Simulation summary

crystal, space group, system, theory, "mean width of the phonons, as a share of their frequency, at 600 K by the Boltzmann equation in a learned potential [%]"
trigonal Nb2Sr2Ba2O9, No. 150, temperature: 600, "Boltzmann equation in PET-MAD, on a structure that the potential relaxed and DFT didn't", 8.87